Calculated properties

IrIn2Sn2 (space group Aea2), 1 + 1 superlattice; DFT-r2SCAN (remark: doubtful); calculated band gap 0.00 eV
AgAuZnGeTe4 (space group I-4), 1 + 1 superlattice; WC; calculated band gap 0.00 eV